Simulation summary

At the PBEsol level, the (11-20) surface of RuCo2Ni (R3m) (3.8 Å film) shows an average distance from each atom to its closest neighbor of 2.332 Å, a vertical distance between the film's topmost and bottommost nuclei of 2.418 Å and a minimum atomic pair distance r_min of 2.217 Å.

According to r2SCAN+rVV10, tetragonal La2Ni3MnGe4 (No. 115) has an electronic density of states near the Fermi level (within about 0.4 eV) of 0.531 states/eV per atom, a spin polarization P close to the Fermi level of 2.90 % and a largest on-site spin moment of 3.781 Bohr magnetons.

At the LDA level, Al substituting for Ge (site 2 of 3) in LaPtGe3 (P2/m) (16.7% Al) shows an electronic density of states near the Fermi level (within about 0.4 eV) of 0.416 states/eV per atom.

At the PBEsol level, a (11-20) slab of rhombohedral IGZO (No. 160) (thickness t = 5.0 Å) (remark: doubtful: the cells may differ in a second way, such as a distortion that only some of them made, so their differences needn't come from the stated change) shows an ionization potential of 5.86 eV.

According to EAM (force field), the (001) surface of Ti2TaW2Mo4 (C2/m) (20.1 Å film) has a γ_surf of 1.72 J/m².

At the r2SCAN level, rhenium-site iron (Fe_{Re}) in rhombohedral ReAgF6 (No. 148) (on 1 of 4 sublattice sites) shows a substitutional energy of 0.58 eV.

According to PBEsol, a neutral carbon interstitial (C_{i}) in monoclinic Sn2Ge3C (No. 8) (supercell of 30 atoms) has an electronic density of states near the Fermi level (within about 0.4 eV) of 0.203 states/eV per atom.

According to RS-DDH, oxygen-site fluorine (F_{O}) (site 1 of 3) in orthorhombic lithium manganate(V) (No. 31) (12.5% F-doped) has a calculated largest eigenvalue gap in the neighborhood of the Fermi level of 4.454 eV, a calculated HOMO-LUMO energy gap ΔE_HL of 4.454 eV, a cell spin magnetic moment of 5 Bohr magnetons and a largest on-site spin moment of 2.505 Bohr magnetons.

According to r2SCAN, a neutral Al-on-Nb antisite (14-fold site) in Nb3Ru4Al (P4/mmm) (32-atom cell, from the pure elements) has an E_f of -1.66 eV.

According to HSEsol, a (001) film of Hf2O (about 8 Å thick, with Ti for the outermost Hf) has a work function φ of 3.34 eV.

According to r2SCAN, rhombohedral SrLa3MgIn3 (No. 160) has a cell volume per atom of 31.9 Å³ per atom.

According to SOGGA11, nickel-site lithium (Li_{Ni}) (site 2 of 2) in tetragonal Fe5CoNi4 (No. 123) (25% Li-doped) has an electronic density of states near the Fermi level (within about 0.4 eV) of 1.225 states/eV per atom, a spin polarization P close to the Fermi level of -9.70 %, a cell spin magnetic moment of 14.47 Bohr magnetons and a largest on-site spin moment of 2.383 Bohr magnetons.

At the PBEsol+DMFT level, a (0001) slab of trigonal Mn2Ga2Sn (No. 164) (thickness t = 5.0 Å) shows a max. long-lived d moment (PM state) of 3.355 Bohr magnetons and a maximum equal-time d-shell moment of 3.518 Bohr magnetons.

At the r2SCAN level, a neutral Cs vacancy in Cs2FeNiC6N6 (Fm-3m) (32-atom cell) shows a mean outward relaxation of the nearest neighbours around the defect of 0.013 Å and a largest atomic shift in the host crystal of 0.050 Å.

At the r2SCAN level, niobium-site tungsten (W_{Nb}) in trigonal Ti2NbAl3 (No. 164) (on 1 of 6 sublattice sites) shows a cell length a of 4.521 Å, a cell length c of 5.496 Å, a ⟨d_NN⟩ (dopant site, 14-fold coordination) of 2.894 Å and a change in average atomic volume of -0.595 %.

According to r2SCAN+D3(BJ), α-titanium trichloride (No. 148) (remark: doubtful: the run may have ended in a false, metastable or unconverged electronic or spin state) has an electronic density of states near the Fermi level (within about 0.2 eV) of 0.710 states/eV per atom and a spin polarization P close to the Fermi level of 100 %.